crystal  space group  system  method  remark  result
hexagonal strontium monotelluride (SrTe)  P63/mmc  -  PBEsol  -  energy relative to the rocksalt structure 60.23 meV/atom
rhombohedral Al4CoCu  R-3m  cell parameters taken from PtCuAl4  PBEsol  -  resistivity from phonons at 300 K (in the basal plane) 9.716 μΩ cm; resistivity from phonons at 300 K (along c) 14.53 μΩ cm; electron-phonon coupling constant λ 0.351; electrons' mean free path at 300 K 9.996 nm
tetragonal BaCa4Cd  P4/mmm  -  HSE06  -  calculated band gap 0.00 eV
TlGa2AlAs4  I-42m  -  HSE06  -  energy of formation -0.36 eV per atom
monoclinic BiCl4Sc3Se4  Cm  -  HSE06+D3(BJ)  -  volume 25.1 Å³ per atom
cubic Ba4O12PbZr3  Im-3m  -0.8% uniaxial strain parallel to [111]  SevenNet-l3i5 (machine-learned potential)  -  lowest optical phonon at the zone centre (negative if imaginary) 17.30 cm⁻¹
tetragonal Mo5W  P4/mmm  -  r2SCAN  -  volume 15.7 Å³ per atom
orthorhombic GaLaRh  Amm2  -  PBEsol  -  bulk modulus 89 GPa
monoclinic MgSSe5Sr5  Cm  -  r2SCAN  -  mean distance from S to its 6 nearest neighbours 3.008 Å; mean distance from Se to its 6 nearest neighbours 3.074 Å
cubic BiNa3S4  I-43m  -  r2SCAN  -  energy of formation -0.79 eV per atom
Ca2BrCl7  P1  -  r2SCAN  doubtful  mean electron mass 1.28 electron masses
CsKS  P42/mmc  -  PBEsol  -  bulk modulus 18 GPa
Ca2Pd4SiGeBi2  Amm2  -  vdW-DF-cx  -  density of states within about 0.2 eV of the Fermi level 0.479 states/eV per atom
monoclinic Al2AsBi3GaIn  Pm  cell parameters taken from InAl2GaAsSb3  PBEsol  without LO-TO splitting  top optical phonon 338 cm⁻¹
SrZn2As2  P-3m1  -  PBEsol  -  calculated smallest direct gap 0.320 eV
trigonal CGe4Si  P3m1  -  HSE06  doubtful: it includes the strain energy of another functional's geometry  energy of formation 0.45 eV per atom
orthorhombic AgScSe3Sr  Cmcm  -  AM05  doubtful: it includes the strain energy of another functional's geometry  energy of formation -1.37 eV per atom
Ba2SrNSb  P4/mmm  -  PBEsol  without LO-TO splitting  top optical phonon 139 cm⁻¹
orthorhombic vanadium monoboride (VB)  Pnma  -  PBEsol  without LO-TO splitting  top optical phonon 801 cm⁻¹
tetragonal Ca3Pt4Zn  I4/mmm  -  PET-OMAD-S (machine-learned potential)  without LO-TO splitting  top optical phonon 271 cm⁻¹
monoclinic AlAs2In3PSb  Cm  -  PBEsol  -  energy of formation -0.19 eV per atom
Ba2TlInBr5Cl  P1  on the lattice of Sr2TlInBr5Cl  r2SCAN  -  calculated smallest direct gap 3.624 eV
Mn2InSn  P4/mmm  -  PBEsol  not the ground state  volume 16.7 Å³ per atom
monoclinic Au2Cs2SeTe3Zn2  Cm  -  PET-MAD-S 1.6 (machine-learned potential)  -  bulk modulus 18 GPa